low-density amorphous InGaZnO$_{4}$ (5.24 g/cm³), Zn atom (bonded to 5 O at 2.00 to 2.27 Å) (the higher in coupling of 2 such), defect-free quenched configuration #6 | HSE06 on r²SCAN geometries (remark: such values missed their lab check; a learned potential made the glass) | quadrupole coupling C_Q of ⁶⁷Zn 28.3 MHz
amorphous In-Zn mixed oxide with a molar In-to-Zn ratio of 1:3, Zn atom (bonded to 3 O; to 4 O without the defect; 2.44 Å from the defect) at an O vacancy (charge 0; the missing O was bonded to 1 In and 3 Zn; nearest metals Zn at 1.7 Å, Zn at 1.8 Å, In at 2.0 Å, Zn at 2.4 Å and In at 3.3 Å) | LAK on r²SCAN geometries (remark: such values missed their lab check; a learned potential made the glass) | quadrupole coupling C_Q of ⁶⁷Zn 47.4 MHz
amorphous Ga-Zn mixed oxide with a molar Ga-to-Zn ratio of 2:1, Zn atom (bonded to 4 O; 2.09 Å from the defect) at an O vacancy holding one H (charge +1; as H on metal; the missing O was bonded to 2 Ga and 2 Zn; nearest metals Ga at 1.8 Å, Zn at 2.1 Å, Ga at 2.4 Å, Zn at 2.6 Å and Ga at 3.4 Å) | HSE06 on r²SCAN geometries (remark: such values missed their lab check; a learned potential made the glass; the sign means little, as η is near 1) | quadrupole coupling C_Q of ⁶⁷Zn -30.5 MHz
amorphous In-Ga-Zn oxide (In:Ga:Zn = 1:1:2), Zn atom (bonded to 4 O; 3.08 Å from the defect) at interstitial H (charge -1; as a hydroxyl; nearest metals Zn at 2.4 Å, Zn at 2.5 Å, Zn at 2.6 Å, In at 2.8 Å and Zn at 3.1 Å) | HSE06 on r²SCAN geometries (remark: such values missed their lab check; a learned potential made the glass; it may ionize in a larger cell; metals trap two of the electrons, and in HSE06 such forms are almost never as stable as charge +1) | quadrupole coupling C_Q of ⁶⁷Zn 14.7 MHz
amorphous In-Ga-Zn oxide (In:Ga:Zn = 1:1:4), Zn atom (bonded to 4 O and 1 H; to 4 O without the defect; 2.04 Å from the defect) at an O vacancy holding one H (charge -1; as H on metal; the missing O was bonded to 1 In and 3 Zn; nearest metals Ga at 1.5 Å, In at 1.8 Å, Zn at 2.5 Å, Zn at 2.6 Å and Zn at 3.3 Å) | r2SCAN (remark: such values missed their lab check; a learned potential made the glass; metals trap two of the electrons, and in HSE06 such forms are almost never as stable as charge +1) | quadrupole coupling C_Q of ⁶⁷Zn 19.5 MHz | field-gradient asymmetry η 0.25
amorphous In-Zn mixed oxide with a molar In-to-Zn ratio of 1:5, Zn atom (bonded to 4 O; 3.19 Å from the defect) at an O vacancy (charge 0; the missing O was bonded to 3 In; nearest metals In at 1.8 Å, In at 1.9 Å, In at 2.3 Å, Zn at 3.1 Å and Zn at 3.2 Å) | r2SCAN (remark: such values missed their lab check; a learned potential made the glass; the sign means little, as η is near 1) | quadrupole coupling C_Q of ⁶⁷Zn -18.6 MHz | field-gradient asymmetry η 0.97
amorphous indium gallium zinc oxide with an atomic ratio of In:Ga:Zn = 1:3:6, Zn atom (bonded to 4 O at 1.90 to 2.01 Å), defect-free quenched configuration #2 | r2SCAN (remark: such values missed their lab check; a learned potential made the glass) | quadrupole coupling C_Q of ⁶⁷Zn 18.0 MHz | field-gradient asymmetry η 0.58